Simulation summary

Within DFT (r2SCAN), CrRh2Ir5 (space group I4/mmm) (remark: metallic, and in good metals electrons carry most of the heat) is found to have a B/G ratio of 1.57, a longitudinal sound velocity of 5.68 km s⁻¹, a shear wave velocity of 3.33 km s⁻¹, an average elastic wave velocity v_m of 3.69 km s⁻¹, a Debye temperature θ_D of 458 K and a minimal lattice thermal conductivity (k_min) of 1.2 W m-1 K-1.

Within r2SCAN+rVV10, ordered Mg0.5Zn0.5Te (space group Pmc2_1) is found to have a B/G ratio of 2.63, a longitudinal sound velocity of 3.79 km s⁻¹, a shear wave velocity of 1.91 km s⁻¹, an average elastic wave velocity v_m of 2.14 km s⁻¹, a Debye temperature θ_D of 203 K and a minimal lattice thermal conductivity (k_min) of 0.43 W m-1 K-1.

CoPt2 (space group P-3m1) was studied in DFT (r2SCAN) (remark: metallic, and in good metals electrons carry most of the heat), where its B/G ratio equals 2.54, its longitudinal sound velocity equals 4.50 km s⁻¹, its shear wave velocity equals 2.29 km s⁻¹, its average elastic wave velocity v_m equals 2.56 km s⁻¹, its Debye temperature θ_D equals 316 K and its minimal lattice thermal conductivity (k_min) equals 0.86 W m-1 K-1.

CaGa2Bi2 (space group R-3m) was studied in r2SCAN+rVV10 (remark: metallic, and in good metals electrons carry most of the heat), where its B/G ratio equals 1.74, its longitudinal sound velocity equals 3.38 km s⁻¹, its shear wave velocity equals 1.93 km s⁻¹, its average elastic wave velocity v_m equals 2.14 km s⁻¹, its Debye temperature θ_D equals 206 K and its minimal lattice thermal conductivity (k_min) equals 0.42 W m-1 K-1.

Within DFT (r2SCAN), BaLa5S8 (space group I-4) (remark: metallic, and in good metals electrons carry most of the heat) is found to have a B/G ratio of 2.27, a longitudinal sound velocity of 4.62 km s⁻¹, a shear wave velocity of 2.43 km s⁻¹, an average elastic wave velocity v_m of 2.72 km s⁻¹, a Debye temperature θ_D of 278 K and a minimal lattice thermal conductivity (k_min) of 0.62 W m-1 K-1.

Sr2CuIn8 (space group P4/mmm) was studied in DFT (r2SCAN) (remark: metallic, and in good metals electrons carry most of the heat), where its B/G ratio equals 2.12, its longitudinal sound velocity equals 3.22 km s⁻¹, its shear wave velocity equals 1.73 km s⁻¹, its average elastic wave velocity v_m equals 1.93 km s⁻¹, its Debye temperature θ_D equals 194 K and its minimal lattice thermal conductivity (k_min) equals 0.42 W m-1 K-1.

AgGeSbO5 (space group C2/c) was studied in DFT (r2SCAN), where its B/G ratio equals 2.71, its longitudinal sound velocity equals 5.29 km s⁻¹, its shear wave velocity equals 2.63 km s⁻¹, its average elastic wave velocity v_m equals 2.95 km s⁻¹, its Debye temperature θ_D equals 376 K and its minimal lattice thermal conductivity (k_min) equals 1.1 W m-1 K-1.

Within DFT (r2SCAN), NbFe2Ru (space group F-43m) (remark: metallic, and in good metals electrons carry most of the heat) is found to have a B/G ratio of 2.52, a longitudinal sound velocity of 5.92 km s⁻¹, a shear wave velocity of 3.02 km s⁻¹, an average elastic wave velocity v_m of 3.38 km s⁻¹, a Debye temperature θ_D of 419 K and a minimal lattice thermal conductivity (k_min) of 1.2 W m-1 K-1.

Within r2SCAN+rVV10, Ca(N2H4)2(BH4)2 (space group C2/m) is found to have a B/G ratio of 2.22, a longitudinal sound velocity of 5.19 km s⁻¹, a shear wave velocity of 2.75 km s⁻¹, an average elastic wave velocity v_m of 3.08 km s⁻¹, a Debye temperature θ_D of 461 K and a minimal lattice thermal conductivity (k_min) of 1.5 W m-1 K-1.

Within DFT (r2SCAN), FeON (space group I4/mmm) is found to have a B/G ratio of 2.66, a longitudinal sound velocity of 7.23 km s⁻¹, a shear wave velocity of 3.62 km s⁻¹, an average elastic wave velocity v_m of 4.06 km s⁻¹, a Debye temperature θ_D of 551 K and a minimal lattice thermal conductivity (k_min) of 1.7 W m-1 K-1.

Zn3Ga8 (space group Pm-3m) was studied in DFT (r2SCAN) (remark: metallic, and in good metals electrons carry most of the heat), where its B/G ratio equals 2.31, its longitudinal sound velocity equals 4.04 km s⁻¹, its shear wave velocity equals 2.12 km s⁻¹, its average elastic wave velocity v_m equals 2.37 km s⁻¹, its Debye temperature θ_D equals 268 K and its minimal lattice thermal conductivity (k_min) equals 0.67 W m-1 K-1.

Within DFT (r2SCAN), AgSn2Se3 (space group Immm) (remark: metallic, and in good metals electrons carry most of the heat) is found to have a B/G ratio of 2.62, a longitudinal sound velocity of 3.74 km s⁻¹, a shear wave velocity of 1.88 km s⁻¹, an average elastic wave velocity v_m of 2.11 km s⁻¹, a Debye temperature θ_D of 216 K and a minimal lattice thermal conductivity (k_min) of 0.50 W m-1 K-1.

BaSn4Sb2 (space group R-3m) was studied in r2SCAN+rVV10 (remark: metallic, and in good metals electrons carry most of the heat), where its B/G ratio equals 3.44, its longitudinal sound velocity equals 2.59 km s⁻¹, its shear wave velocity equals 1.18 km s⁻¹, its average elastic wave velocity v_m equals 1.33 km s⁻¹, its Debye temperature θ_D equals 125 K and its minimal lattice thermal conductivity (k_min) equals 0.27 W m-1 K-1.

AgPdF6 (space group Cc) was studied in DFT (r2SCAN), where its B/G ratio equals 2.69, its longitudinal sound velocity equals 3.54 km s⁻¹, its shear wave velocity equals 1.77 km s⁻¹, its average elastic wave velocity v_m equals 1.98 km s⁻¹, its Debye temperature θ_D equals 250 K and its minimal lattice thermal conductivity (k_min) equals 0.71 W m-1 K-1.

Within DFT (r2SCAN), Nb5VRh2 (space group P-4m2) (remark: metallic, and in good metals electrons carry most of the heat) is found to have a B/G ratio of 2.26, a longitudinal sound velocity of 6.06 km s⁻¹, a shear wave velocity of 3.19 km s⁻¹, an average elastic wave velocity v_m of 3.57 km s⁻¹, a Debye temperature θ_D of 418 K and a minimal lattice thermal conductivity (k_min) of 1.1 W m-1 K-1.

aluminum monoxycarbide (Al2CO) (space group R-3m) was studied in DFT (r2SCAN), where its B/G ratio equals 1.49, its longitudinal sound velocity equals 10.6 km s⁻¹, its shear wave velocity equals 6.31 km s⁻¹, its average elastic wave velocity v_m equals 6.98 km s⁻¹, its Debye temperature θ_D equals 968 K and its minimal lattice thermal conductivity (k_min) equals 2.8 W m-1 K-1.

Within DFT (r2SCAN), TbFe2Si2 (space group I4/mmm) (remark: metallic, and in good metals electrons carry most of the heat) is found to have a B/G ratio of 1.81, a longitudinal sound velocity of 5.74 km s⁻¹, a shear wave velocity of 3.24 km s⁻¹, an average elastic wave velocity v_m of 3.60 km s⁻¹, a Debye temperature θ_D of 428 K and a minimal lattice thermal conductivity (k_min) of 1.1 W m-1 K-1.

ZnMn3Nb2O9 (space group P3c1) was studied in r2SCAN+U, where its B/G ratio equals 2.85, its longitudinal sound velocity equals 6.45 km s⁻¹, its shear wave velocity equals 3.15 km s⁻¹, its average elastic wave velocity v_m equals 3.54 km s⁻¹, its Debye temperature θ_D equals 467 K and its minimal lattice thermal conductivity (k_min) equals 1.4 W m-1 K-1.

TbCo12B6 (space group R-3m) was studied in DFT (r2SCAN) (remark: metallic, and in good metals electrons carry most of the heat), where its B/G ratio equals 1.83, its longitudinal sound velocity equals 6.71 km s⁻¹, its shear wave velocity equals 3.77 km s⁻¹, its average elastic wave velocity v_m equals 4.20 km s⁻¹, its Debye temperature θ_D equals 585 K and its minimal lattice thermal conductivity (k_min) equals 1.7 W m-1 K-1.

Within r2SCAN+rVV10, Y10C3Bi4 (space group I4/mmm) (remark: metallic, and in good metals electrons carry most of the heat) is found to have a B/G ratio of 1.77, a longitudinal sound velocity of 4.34 km s⁻¹, a shear wave velocity of 2.46 km s⁻¹, an average elastic wave velocity v_m of 2.74 km s⁻¹, a Debye temperature θ_D of 280 K and a minimal lattice thermal conductivity (k_min) of 0.61 W m-1 K-1.

TiCoRhAl (space group F-43m) was studied in DFT (r2SCAN) (remark: metallic, and in good metals electrons carry most of the heat), where its B/G ratio equals 1.88, its longitudinal sound velocity equals 6.65 km s⁻¹, its shear wave velocity equals 3.71 km s⁻¹, its average elastic wave velocity v_m equals 4.13 km s⁻¹, its Debye temperature θ_D equals 519 K and its minimal lattice thermal conductivity (k_min) equals 1.4 W m-1 K-1.

Within DFT (r2SCAN), Zr3Zn2 (space group P4/mmm) (remark: metallic, and in good metals electrons carry most of the heat) is found to have a B/G ratio of 2.22, a longitudinal sound velocity of 5.01 km s⁻¹, a shear wave velocity of 2.66 km s⁻¹, an average elastic wave velocity v_m of 2.97 km s⁻¹, a Debye temperature θ_D of 329 K and a minimal lattice thermal conductivity (k_min) of 0.79 W m-1 K-1.

CaMg7Al5 (space group Imm2) was studied in DFT (r2SCAN) (remark: metallic, and in good metals electrons carry most of the heat), where its B/G ratio equals 1.71, its longitudinal sound velocity equals 6.59 km s⁻¹, its shear wave velocity equals 3.77 km s⁻¹, its average elastic wave velocity v_m equals 4.19 km s⁻¹, its Debye temperature θ_D equals 453 K and its minimal lattice thermal conductivity (k_min) equals 1.0 W m-1 K-1.

Pd4Au4In (space group I4/mmm) was studied in DFT (r2SCAN) (remark: metallic, and in good metals electrons carry most of the heat), where its B/G ratio equals 3.85, its longitudinal sound velocity equals 3.80 km s⁻¹, its shear wave velocity equals 1.67 km s⁻¹, its average elastic wave velocity v_m equals 1.88 km s⁻¹, its Debye temperature θ_D equals 220 K and its minimal lattice thermal conductivity (k_min) equals 0.61 W m-1 K-1.